First-principles data

Formula & Space group & Case & Theory & Formation energy [eV] \\
\hline
Fe4Pt5 & I4/mmm, no. 139 & neutral Pt vacancy defect, at the Pt-rich extreme & r²SCAN & 1.6 \\
N3O3Sc5 & Cmcm, no. 63 & neutral N vacancy defect, at the N-rich extreme & r²SCAN & 3.5 \\
B3In2O9Y & P-3c1, no. 165 & neutral O vacancy defect, at the O-rich extreme & r²SCAN & 5.9 \\
Cd3HgTe4 & I-42m, no. 121 & neutral Cd vacancy defect, at the Cd-rich extreme & r2SCAN+rVV10 & 2.4 \\
O6RuSr2Ta & P2_1/c, no. 14 & neutral O vacancy defect, at the O-rich extreme & r²SCAN & 5.1 \\
Fe(SCN)2 & C2/m & neutral S vacancy, S-rich & r2SCAN+rVV10 & 1.5 \\
Mo2RuTe4 & P-1, no. 2 & neutral Mo vacancy defect, at the Mo-rich extreme & r2SCAN+rVV10 & 2.7 \\
Al4O3(AsO4)2 & P-1 & neutral O vacancy, O-rich & r²SCAN & 2.5 \\
O14RhRu3Tl4 & R-3m, no. 166 & neutral O vacancy defect, at the O-rich extreme & r²SCAN & 0.5 \\
Br3GaMg & Pnma, no. 62 & neutral Ga vacancy defect, at the Ga-rich extreme & r²SCAN & 0.8 \\
Ga3N3OZn & P1, no. 1 & neutral Zn vacancy defect, at the Zn-rich extreme & r²SCAN & 4.3 \\
Ga3Ni2 & Cm, no. 8 & neutral Ni vacancy defect, at the Ni-rich extreme & r²SCAN & 0.1 \\
B8Cr3NiO24Ru4 & P1, no. 1 & neutral O vacancy defect, at the O-rich extreme & r²SCAN & 3.7 \\
InSbSe & P3m1 & neutral Sb vacancy, Sb-rich & r2SCAN+rVV10 & 1.9 \\
O53Ta2Ti24 & C2, no. 5 & neutral O vacancy defect, at the O-rich extreme & r2SCAN+U & 1.3 \\
CoLiO8V4 & R-3m, no. 166 & neutral O vacancy defect, at the O-rich extreme & r²SCAN & 5.4 \\
Hg2O7Ta2 & Fd-3m, no. 227 & neutral O vacancy defect, at the O-rich extreme & HSE & 1.7 \\
Ca3YS4 & Pmmm & neutral S vacancy, S-rich & r²SCAN & 5.3 \\
AgHf4Hg & P4/mmm, no. 123 & neutral Ag vacancy defect, at the Ag-rich extreme & r2SCAN+rVV10 & 1.6 \\
Ag22Cu8MoTa8Te40Ti & P-4, no. 81 & neutral Cu vacancy defect, at the Cu-rich extreme & r²SCAN & 0.9 \\
Ag2HfPt3Se6 & Cm, no. 8 & neutral Ag vacancy defect, at the Ag-rich extreme & r²SCAN & 0.9 \\
Cl38FHK8PbSn7Sr8 & P1, no. 1 & neutral Sn vacancy defect, at the Sn-rich extreme & r2SCAN+rVV10 & 0.2 \\
Ga3Ir4Ni & I4/mmm, no. 139 & neutral Ni vacancy defect, at the Ni-rich extreme & r²SCAN & 0.3 \\
ZnAl3SnAs5 & C222 & neutral Zn vacancy, Zn-rich & r²SCAN & 2.8 \\